Calculated properties

compound, symmetry, case, functional, remark, result, observed
MgZn4S4Te, R3m, -, PET-MAD-S 1.6 (machine-learned potential), -, formation energy -1.02 eV/atom, -
Bi2Te3-type In2Te3, -, "substitutional Se on the In site (Se_In), 1 in 14", HSE, -, density of states within about 0.4 eV of the Fermi level 0.147 states/eV per atom, -
Ca3RhGa3Ge2, P-62m, -, GGA-PBEsol, -, volume 19.5 Å³/atom, -
Y2Pt4NiGa3, C222, "substitutional Au on the Pt site (Au_Pt) (site 2 of 3), 1 in 12", HSE, -, substitution energy 1.29 eV, -
K3VO4(100) slab, I-42m, 8.3 Å film, HISS, -, electron affinity 1.85 eV, -
La5SnTe4, I4/m, -, optPBE-vdW, -, density of states within about 0.4 eV of the Fermi level 0.652 states/eV per atom, -
Ir3NiB3, R-3, -, GGA-PBEsol, -, elastic constant C33 330.0 GPa; elastic constant C44 103.8 GPa; Poisson's ratio (Hill average) 0.365, -
SrBiAs, Cmcm, "(001) surface, 8.7 Å film", optB88-vdW, "doubtful: the cells may differ in a second way, such as a distortion that only some of them made, so their differences needn't come from the stated change", work function 3.68 eV, -
Sn3CdTe4, Cmmm, -, PET-OMAD-S (machine-learned potential), -, volume 29.8 Å³/atom, -
cubic UNi2Sn, -, "neutral vacancy on the Sn sublattice (V_Sn), 32-atom cell", r²SCAN, -, density of states within about 0.4 eV of the Fermi level 1.078 states/eV per atom; spin polarisation near the Fermi level 50.16 %; net spin moment of the cell 15.71 μB; largest spin moment on one atom 1.977 μB, -
Ag4SnSe5, -, "(001)-oriented slab, about 8 Å thick, with Ti for the outermost Sn", r²SCAN, -, density of states within about 0.2 eV of the Fermi level 0.420 states/eV per atom, -
Mg2Si(111) slab, Fm-3m, 7.3 Å film, r2SCAN+rVV10, -, ionization energy 3.50 eV, -
HfS2, R-3m, "2D form, 2 layers", optB88-vdW, -, mean electron effective mass 0.41 m_e, -
Hg4Zn2Se3Te3, Pm, "substitutional As on the Se site (As_Se) (site 1 of 3), 1 in 6", HSE, doubtful: it includes the strain energy of another functional's geometry, substitution energy 1.40 eV, -
Ba2Bi2Se5, P-3m1, -, HSE06+D3(BJ), -, calculated widest gap near the Fermi level 1.031 eV; calculated gap between filled and empty levels 1.031 eV, -
HfCuGe2(100) slab, P4/nmm, 5.6 Å film, r²SCAN, -, work function 4.41 eV, -
Mg4CdZn3O8, P3m1, "neutral Cu interstitial, 48-atom cell, from the pure elements", GGA-PBEsol, -, formation energy 2.35 eV, -
V(001) slab, Pm-3n, 11.2 Å film, GGA-PBEsol, -, work function 4.35 eV, "V (bcc, Im-3m): work function = 4.3 eV (photoelectric emission)"
InGa3As2Sb2, Pmm2, "neutral vacancy on the Ga sublattice (V_Ga) (site 1 of 2), 32-atom cell", r²SCAN, -, density of states within about 0.4 eV of the Fermi level 0.275 states/eV per atom, -
FeCo4Ni4(001) slab, I4/mmm, 5.2 Å film, r2SCAN+rVV10, -, work function 4.72 eV, -
Mg2LaZn4, I4/mmm, "neutral vacancy on the Mg sublattice (V_Mg), 28-atom cell, from the pure elements", r2SCAN+rVV10, -, formation energy 0.71 eV, -
HfZrVS6, R3, "neutral vacancy on the Hf sublattice (v_Hf), 36-atom cell, from the pure elements", r2SCAN+D3(BJ)-ATM, -, formation energy 7.29 eV, -
PtNiAgAl3(11-20) slab, P3m1, 8.6 Å film, HSE, -, work function 4.38 eV, -
BaSrPt, F-43m, "substitutional Cu on the Pt site (Cu_Pt), 1 in 8", HSE, -, calculated gap between filled and empty levels 0.000 eV, -